Simulation summary

DFT-r2SCAN predicts that NaLiTcF$_{6}$ (P$\bar{3}$1c) has a mean combined spin moment of each Tc atom and the polarization it induces of 3 μ_B. r2SCAN with spin–orbit coupling predicts that AgScGeS$_{3}$ (Cmcm) has a r2SCAN E$_{g}$ w/ SOC of 1.07 eV. DFT-r2SCAN gives Ca$_{4}$Al$_{3}$Ge (Pmm2) an unscreened free-electron (Drude) plasma energy of 3.07 eV, a minimum unscreened ħω_p over polarizations of 1.98 eV, a lowest plasmon energy of 11.97 eV, a localised surface plasmon Q factor (−ε$_{1}$/ε$_{2}$) for 633 nm light of 0.18, an opaque-surface solar absorptance α$_{sol}$ of 49 % and a daylight transmittance of a 10 nm film of 36 %. DFT-HSE06 gives barium perchlorate (Fddd) a calculated E$_{g}$^dir of 8.01 eV and a calculated energy gap including spin-orbit interaction of 8.02 eV. r2SCAN+rVV10 gives RbLiZrTe$_{3}$ (P2$_{1}$/m) a m$_{h}$* along b of 0.33 mₑ, a hole mass m$_{h}$ at 2 degrees from [101] of 0.42 mₑ and a hole mass m$_{h}$ at 4 degrees from [10$\bar{1}$] of 7.4 mₑ. DFT-r2SCAN predicts that niobium dioxyfluoride (Cc) has an energy offset between the first and second valence bands of 0.01 eV. r2SCAN+rVV10 predicts that Ba$_{6}$OSe$_{3}$S$_{2}$ (C2/m) has an avg. Bader charge (Ba) of 1.44 e, an avg. Bader charge (O) of -1.50 e, an avg. Bader charge (Se) of -1.42 e and an avg. Bader charge (S) of -1.45 e. DFT-r2SCAN predicts that Hf$_{2}$Pd$_{3}$Cu$_{3}$ (R32) has an avg. Bader charge (Hf) of 1.71 e, an avg. Bader charge (Pd) of -0.79 e and an avg. Bader charge (Cu) of -0.34 e.